Computed values

Task: estimate the DFT-LDA result for Cd3HgS3Se (space group P4/mmm).
Answer: average volume per atom 20 A^3/atom

Q: What does DFT (r2SCAN) give for Ca2LaIn9 (space group I4/mmm)?
A: The average volume per atom is 26 A^3/atom.

Q: What does GFN1-xTB (tight binding) give for AlGa2PAs2 (space group Imm2) (-3% biaxial strain parallel to (010))?
A: The average volume per atom is 22 A^3/atom.

Task: estimate the PET-OMAD-S (machine-learned potential) result for Al2Ga6P5Sb3 (space group R3m) (-0.8% biaxial strain parallel to (11-20)).
Answer: average volume per atom 23 A^3/atom

Q: What does MACE-MPA-0 (machine-learned potential) give for Ba2FeBiO6 (space group Fm-3m) (remark: not the ground state)?
A: The average volume per atom is 15 A^3/atom.

Task: estimate the SevenNet-l3i5 (machine-learned potential) result for Sc3FeGa3Ge2 (scandium iron gallium germanide) (space group P-62m) (+1% biaxial strain parallel to (10-10)).
Answer: average volume per atom 17 A^3/atom

Q: What does DFT (PBEsol) give for B2PAs (space group I-42d) (under uniaxial strain of -0.8% in the [001] direction)?
A: The average volume per atom is 12 A^3/atom.

Q: What does DFT (PBEsol) give for Ni5Ge (space group C2/m)?
A: The average volume per atom is 11 A^3/atom.